First-principles data

Crystal & System & Functional & Remark & Bond dissociation energy at 0 K [eV] \\
\hline
gas-phase dissociation ZrH(vinyl)3 → ZrH(vinyl)2 + C2H3 & - & ωB97M-V//ωB97X-D3(BJ) & not checked against measurements & 3.45 \\
gas-phase dissociation TaF4(NHMe) → TaF3(NHMe) + F & - & CCSD(T)//ωB97X-D3(BJ) & not checked against measurements & 6.30 \\
the gas-phase dissociation MgCp(SiH3) → Mg(SiH3) + Cp & - & B2GP-PLYP-D3(BJ)//ωB97X-D3(BJ) & not checked against measurements & 3.65 \\
Cl atom loss from gaseous BCl$_2$(NC$_4$H$_8$) to form BCl(NC$_4$H$_8$) & ligand: pyrrolidino & CCSD(T)//ωB97X-D3(BJ) & not checked against measurements & 5.19 \\
gas-phase dissociation Hf(NMe2)(OEt) → Hf(NMe2) + OEt & - & CCSD(T)//ωB97X-D3(BJ) & not checked against measurements; a structure keeps a stray imaginary mode & 5.29 \\
gas-phase dissociation Ta(CH2SiMe3)Cl4 → Ta(CH2SiMe3)Cl3 + Cl & - & ωB97M-V//ωB97X-D3(BJ) & not checked against measurements & 3.84 \\
gas-phase Cl-atom elimination from BCl$_3$(thf), leaving BCl$_2$(thf) & thf: tetrahydrofuran & CCSD(T)//ωB97X-D3(BJ) & not checked against measurements & 5.00 \\
the gas-phase dissociation TaF4(NiPr2) → TaF4 + NiPr2 & - & PBE0-D3(BJ)//ωB97X-D3(BJ) & not checked against measurements & 3.69 \\
LaCl$_2$(NiPr$_2$) → LaCl$_2$ + NiPr$_2$ (gas phase) & - & r2SCAN-D4//ωB97X-D3(BJ) & not checked against measurements & 3.52 \\
Cl atom loss from gaseous ZrCl$_4$(OH$_2$) to form ZrCl$_3$(OH$_2$) & - & CCSD(T)//ωB97X-D3(BJ) & not checked against measurements & 4.76 \\
gas-phase dissociation SbH2(NEt2) → SbH2 + NEt2 & - & ωB97M-V//ωB97X-D3(BJ) & not checked against measurements & 1.96 \\
the gas-phase dissociation PMe2(SiMe3) → PMe(SiMe3) + CH3 & - & ωB97M-V//ωB97X-D3(BJ) & not checked against measurements & 3.09 \\
gas-phase dissociation Fe(C2Me2)(CO)4 → Fe(C2Me2)(CO)3 + CO & C2Me2: 2-butyne & ωB97M-V//ωB97X-D3(BJ) & not checked against measurements & 0.62 \\
the gas-phase dissociation V(NtBu)H3 → VH3 + NtBu & - & B2GP-PLYP-D3(BJ)//ωB97X-D3(BJ) & not checked against measurements; the double hybrid and the other functionals disagree & 5.21 \\
gas-phase dissociation Hf(OMe)4(PMe3) → Hf(OMe)3(PMe3) + OCH3 & - & PBE0-D3(BJ)//ωB97X-D3(BJ) & not checked against measurements & 4.77 \\
the gas-phase dissociation GaMe3(NCMe) → GaMe2(NCMe) + CH3 & NCMe: acetonitrile & CCSD(T)//ωB97X-D3(BJ) & not checked against measurements & 3.35 \\
gas-phase dissociation Fe(dmbd)(CO)3 → Fe(CO)3 + dmbd & dmbd: 2,3-dimethylbutadiene & ωB97M-V//ωB97X-D3(BJ) & not checked against measurements; the double hybrid and the other functionals disagree & 2.43 \\
gas-phase dissociation MnCp(CO)(N2) → MnCp(CO) + N2 & - & r2SCAN-D4//ωB97X-D3(BJ) & not checked against measurements; a ground state's spin is unsure & 0.77 \\
gas-phase dissociation SiCl2(NHtBu) → SiCl2 + NHtBu & - & CCSD(T)//ωB97X-D3(BJ) & not checked against measurements & 2.55 \\
gas-phase dissociation MoCl2(PMe3) → MoCl2 + PMe3 & - & CCSD(T)//ωB97X-D3(BJ) & not checked against measurements & 1.80 \\
gas-phase dissociation BMe2(OPh) → BMe2 + OPh & - & r2SCAN-D4//ωB97X-D3(BJ) & not checked against measurements & 4.71 \\
gas-phase dissociation Ge(hmds)2 → Ge(hmds) + hmds & hmds: bis(trimethylsilyl)amido & B2GP-PLYP-D3(BJ)//ωB97X-D3(BJ) & not checked against measurements & 3.72 \\
gas-phase dissociation LaH(OEt)2 → LaH(OEt) + OEt & - & ωB97M-V//ωB97X-D3(BJ) & not checked against measurements; a structure keeps a stray imaginary mode & 4.81 \\
gas-phase dissociation GeMe3(NMe2) → GeMe3 + NMe2 & - & CCSD(T)//ωB97X-D3(BJ) & not checked against measurements & 3.37 \\